Computed values

Q: What does PBE0-D3(BJ) give for the gas-phase reaction ZrCl3(OSiH3) → ZrCl3 + OSiH3 (remark: not checked against measurements)?
A: The ΔH_diss(298 K) of the bond is 535.8 kJ/mol and the reaction entropy ΔS_r (298 K, 1 bar) is 165 J/(mol K).

Q: What does r²SCAN give for an O atom (bonded to 3 In and 1 Zn; 3.39 Å from the defect) at an O vacancy (charge 0; the missing O was bonded to 2 In and 1 Ga; nearest metals In at 1.7 Å, In at 1.8 Å, Ga at 2.4 Å, Ga at 3.5 Å and In at 3.7 Å) in InGaZnO4 quenched into the amorphous state at 270 K ps⁻¹ (remark: such values missed their lab check; a learned potential made the glass; includes a lasting rearrangement of the glass)?
A: The oxygen-17 quadrupolar coupling C_Q is 1.24 MHz and the electric field gradient asymmetry parameter is 0.65.

Task: estimate the ωB97X-D3(BJ) result for gaseous AsF2Br⁺ (doublet, cation of: bromodifluoroarsine).
Answer: zero-point energy 0.158 eV

Q: What does transition-state theory on r2SCAN+rVV10 give for bis(ethylcyclopentadienyl)ruthenium adsorbed on a full inhibitor layer of butanal (bound by butanal → C4H7O* + ½ H2; 5.6 per nm²), less one molecule per cell, on bare TiN(100) slab (in-plane cell area 1.78 nm², pressure of the gas 10 Pa) (remark: not checked against measurements; with estimated vibrations)?
A: The log₁₀ of the equilibrium fractional surface coverage of the undissociated molecule at 250 °C, reactions excluded is -8.6.

Task: estimate the RPBE//r2SCAN+rVV10 result for the etch step (*O)SiF3 + COF2(g) → *OCOF + SiF4(g) (COF2 breaking the last Si-O back bond; once the site has reacted with 1 HF) on α-quartz SiO2(0001) with 9.7 F per nm² (1.44 nm² cell) (remark: r2SCAN+rVV10 missed its lab check on barriers).
Answer: E_a (from the adsorbed state) 3.65 eV, ΔE_TS vs. isolated reactants 3.76 eV, backward barrier from the surface-bound products 3.97 eV and effective barrier (largest energy rise from an earlier to a later state along the pathway, including desorption) 3.76 eV

Q: What does r²SCAN give for hcp Ru(11-20) with a flat, clean surface (simulation cell covering 80 Å² of surface) (remark: not checked against measurements)?
A: The k∥-conserving fraction of electron reflection is 1 and the interband reflection fraction for electrons is 0.43.

Q: What does r2SCAN+rVV10//rev-vdW-DF2 give for the reaction CHNH* → CNH* + H* on Si-terminated C54-TiSi2(111) (remark: the same calculation in rev-vdW-DF2 missed its lab check)?
A: The E_TS − E_IS, with the adsorbed reactant as initial state is 1.61 eV.

Task: estimate the harmonic transition-state theory on rev-vdW-DF2 result for the reaction of adsorbed Ti(C2H5)Cl3 with adsorbed H to give adsorbed TiCl3 and adsorbed C2H6 on Al-terminated γ-TiAl(110) (remark: this method missed its lab check on barriers; a much lower path may exist).
Answer: log10 of the forward rate constant in site⁻¹ s⁻¹ at 200 °C and unit coverages -0.4, log10 of the forward rate constant in site⁻¹ s⁻¹ at 300 °C and unit coverages 2.0, log10 of the forward rate constant in site⁻¹ s⁻¹ at 400 °C and unit coverages 3.8 and log10 of the reverse rate coefficient in s⁻¹ per surface site at 300 °C, for unit coverages of the reacting species 1.8

Q: What does r2SCAN with HSE06 band edges give for Ba at the Sc position in Al7ScN8 [Cm] (ordered alloy, under the most favorable growth conditions for the defect, Δμ_Ba = -0.48 eV and Δμ_Sc = -3.33 eV relative to the elemental phases) (remark: the host itself is unstable; the chemical potentials are unsure; not converged with the cell's size; not checked against measurements)?
A: The energy of formation for net charge +2 with the electron chemical potential at the VBM is 2.67 eV, the energy of formation for net charge +1 with the electron chemical potential at the VBM is 3.55 eV, the energy of formation for net charge -1 with the electron chemical potential at the VBM is 7.05 eV and the formation energy with the Fermi level at midgap is 4.38 eV.

Q: What does r2SCAN molecular dynamics give for one impact of a neutral 6.8 eV Xe atom on bare Pt(111) (incident at 30° from the normal, on a line that passes 1.76 Å from Pt at the top and 1.02 Å from Pt at the top, slab at 0 K, depths below the host's highest atom, negative above it) (remark: one trajectory, not a mean)?
A: The ΔE_pot at 1.3 fs is -0.06 eV, the ΔE_pot at 24 fs is -0.11 eV, the ΔE_pot at 44.4 fs is -0.13 eV, the ΔE_pot at 64.9 fs is 0.12 eV, the ΔE_pot at 86.5 fs is 1.73 eV and the ΔE_pot at 96.5 fs is 2.55 eV.

Q: What does ωB97M-V//ωB97X-D3(BJ) give for gaseous Mg(NCO)2 (name: bis(isocyanato)magnesium) (remark: not checked against measurements)?
A: The vertical IE is 10.76 eV, the adiabatic ionisation energy is 10.58 eV, the electron affinity at the fixed neutral geometry is 0.43 eV, the electron affinity E(optimized neutral) − E(optimized anion) is 1.13 eV and the anion vertical detachment energy is 1.97 eV.

Task: estimate the HISS result for a single F-for-O substitution in an amorphous oxide with cation composition In:Ga:Zn = 1:4:1 (remark: a learned potential made the glass; not checked against measurements).
Answer: intersite standard deviation of the energy change on filling the oxygen vacancy (per ½F2 consumed, vacant site charge 0, filled site charge +1, ε_F at the CBM) 0.57 eV and intersite standard deviation of the energy change on filling the oxygen vacancy (per ½F2 consumed, vacant site charge +2, filled site charge +1, ε_F at the CBM) 0.66 eV

Task: estimate the transition-state theory on HSE06-D3(BJ)//r2SCAN+rVV10 result for the reaction [C6H5N]H* + Mo(NMe2)4 → [C6H5N]Mo(NMe2)3* + HNMe2 (Mo(NMe2)4 = tetrakis(dimethylamido)molybdenum) at a full inhibitor layer of aniline (bound by aniline + OH* → C6H6N* + H2O; 4.5 per nm²), less one molecule per cell, on amorphous Al2O3 with 7.2 OH/nm² (in-plane cell area 1.11 nm², pressure of the gas 10 Pa) (remark: not checked against measurements; an unconfirmed saddle; its electronic state is in doubt; one patch of a glass that a learned potential made; the slab has a lower form; with estimated vibrations).
Answer: activation energy for reaction out of the adsorbed state from the Arrhenius equation at 250 °C 2.60 eV, log10 of the surface reaction rate constant relative to the adsorbed state, k in s⁻¹, T = 250 °C -15.6, base-10 logarithm of the reverse rate coefficient in s⁻¹ at 250 °C 11.1 and log10 of the reaction probability per impingement at T = 250 °C -27.8

Q: What does ωB97M-V/SMD//B3LYP-D4 give for the aqueous-phase attack of the NH2O⁻ ion that cleaves the Si–N bond of SiF3-N(SiH3)2 (a cluster representing silicon nitride) (3 additional explicit H₂O, etchant at 1 mol L⁻¹, associative reaction path) (remark: this method missed its lab check)?
A: The Gibbs free energy of the reactant complex relative to the separated reactants at 25 °C is 273.7 kJ/mol, the ΔG(INT1, adduct) at 25 °C relative to separated reactants is -29.9 kJ/mol, the ΔG(separated reactants → TS2) for Si–O bond formation with transfer of H at 25 °C is -17.0 kJ/mol, the ΔG of the second intermediate vs. separated reactants (adduct, 25 °C) is -73.7 kJ/mol, the Gibbs free energy change from the isolated reactants to transition state 3 (silicon–nitrogen bond scission) at 25 °C is -56.4 kJ/mol and the Gibbs energy of the third reaction intermediate (adduct) minus the summed Gibbs energies of the individual reactants at 25 °C is -91.1 kJ/mol.

Task: estimate the rev-vdW-DF2 result for the reaction Cu(acac)2* → Cu(acac)* + acac* on Al-terminated θ-CuAl2(001) precovered with 15.9 Al per nm² (1.83 nm² cell, acac: acetylacetonate) (remark: the saddle is mainly another motion than the bond's breaking).
Answer: transition-state Cu–O bond length for the bond being broken 2.06 Å, transition-state imaginary-mode wavenumber with immobile slab atoms, sign dropped 6 cm^-1, Q_ads^TS (Bader, net) -2.67 e and zero-point energy correction to the forward activation energy -0.01 eV

Q: What does r2SCAN+rVV10 with HSE06 band edges give for H at the Te position in zinc telluride (under the most favourable growth conditions for the dopant, Δμ_H = -0.71 eV and Δμ_Te = -1.07 eV relative to the elemental phases) (remark: an unsure finite-size correction; not checked against measurements)?
A: The energy of formation for net charge -3 with the electron chemical potential at the VBM is 8.38 eV.

Task: estimate the r2SCAN+rVV10//rev-vdW-DF2 result for OH-covered Si-terminated NbSi2(10-12) (surface cell area 1.53 nm²) (remark: not checked against measurements; the surface itself rearranges).
Answer: adsorbate formation energy averaged over the layer, 7.8 nm⁻², with chemical potentials set by H2O(g) and H2(g) -1.18 eV, adsorbate formation energy averaged over the layer, 9.8 nm⁻², with chemical potentials set by H2O(g) and H2(g) -1.19 eV, adsorbate formation energy averaged over the layer, 11.7 nm⁻², with chemical potentials set by H2O(g) and H2(g) -1.15 eV and adsorbate formation energy averaged over the layer, 13.7 nm⁻², with chemical potentials set by H2O(g) and H2(g) -1.14 eV

Q: What does a collision-limit estimate on ωB97M(2)//PBE0-D3(BJ) give for the gas-phase reaction AgCl(C2H4) → AgCl + C2H4 (remark: not checked against measurements)?
A: The log10 k_∞ (s⁻¹), upper bound, 200 °C is 4.4, the log10 k_∞ (s⁻¹), upper bound, 300 °C is 6.6 and the log10 k_∞ (s⁻¹), upper bound, 400 °C is 8.2.

Task: estimate the PBEsol on r2SCAN geometries result for the ISF lying in the (111) plane of gallium(III) arsenide [F-43m].
Answer: electron potential-energy step across the fault, towards the cation face -0.004 eV

Task: estimate the r2SCAN ΔSCF on r2SCAN+rVV10 geometries result for a Si atom (in C3H9Si; bonded to 3 C, and to 3 Mo of the surface) of the adsorbed product of the step SiHMe3 → SiMe3* + H* on bare Mo(110) (coverage 0.89 per nm²) (remark: its lab check passed, but had no case like this; the product may have lower forms).
Answer: Si 2p3/2 BE (vs. E_F, one-point calibration to experiment) 99.79 eV

Task: estimate the HSE06 result for Zr on Ga's site in wurtzite GaN [P63mc] (in its lowest form at each charge) (remark: not checked against measurements).
Answer: lowest principal value of the elastic dipole tensor for q = +1, E_F = E_VBM (positive = expansive) 5.5 eV, second-largest principal value of the elastic dipole tensor P_ij at q = +1 with the Fermi level at the valence band edge (positive sign for expansion) 11.7 eV and elastic dipole tensor, max. principal value (q = +1, E_F at VBM, > 0 for expansion) 11.7 eV

Task: estimate the optB86b-vdW result for the H-WSTe/WSe2 van der Waals bilayer (AbA CaC, upper layer ordered S-W-Te from the interface) (stacking listed bottom to top, anions in uppercase, layers strained to a common in-plane lattice constant) (remark: not checked against measurements).
Answer: VBM energy with the top-side vacuum level set to zero -3.772 eV and conduction band edge with respect to the vacuum level above the slab -3.214 eV

Task: estimate the r2SCAN+rVV10 result for a shorted capacitor of wurtzite GaN (0001) between CoAl(110) electrodes (8 cation planes thick, CsCl-type CoAl strained to fit the film, abrupt single-domain model, planes counted from the interface that the polarization points away from) (remark: not checked against measurements).
Answer: out-of-plane polar cation–anion displacement in cation layer 7 0.65 Å and out-of-plane polar cation–anion displacement in cation layer 8 0.70 Å

Q: What does r2SCAN-D4//ωB97X-D3(BJ) give for the gas-phase dissociative ionization e⁻ + SrMe → Sr⁺ + CH3 + 2 e⁻ (remark: not checked against measurements)?
A: The E_th (thermochemical, 0 K) is 7.03 eV.